r²SCAN run on Pd2SbO6 (space group P42/mnm) finished: per-atom electron population of the occupied Pd(4d) states = 8.0, palladium 4d band centre (filled states only, Fermi level at zero) = -4.24 eV, per-atom electron population of the occupied Sb(5s) states = 0.8, antimony 5s band centre (filled states only, Fermi level at zero) = -9.29 eV, per-atom electron population of the occupied Sb(5p) states = 1.1, antimony 5p band centre (filled states only, Fermi level at zero) = -6.23 eV
r2SCAN+rVV10 run on CsLaCdBr6 (space group P-31c) finished: distance between the nearest cadmium and bromine atoms = 2.79 angstrom, distance between the nearest lanthanum and bromine atoms = 2.95 angstrom, distance between the nearest cesium and bromine atoms = 3.56 angstrom
r²SCAN run on BaBe2(AsO4)2 (space group P-3m1) finished: cell volume per atom = 14 Å³/atom
r²SCAN run on BaAg4In (space group F-43m) finished: cell volume per atom = 23 Å³/atom
r²SCAN run on Sc3Co4P4 (space group Immm) finished: total magnetic moment per atom = 0.0 Bohr magnetons per atom
r²SCAN run on Mn2Pd5Pt (space group Pbam) finished: calculated bandgap energy = 0.0 eV
r2SCAN+rVV10 run on (NH4)4HgBr6 (space group P4/mnc) finished: cell volume per atom = 13 Å³/atom
r2SCAN+U run on Zn2MnO3 (space group Cc) finished: C44 = 30.5 GPa, C55 = 29.4 GPa, C66 = 42.1 GPa, C15 = 19.1 GPa, C25 = -16.7 GPa, C35 = 0.4 GPa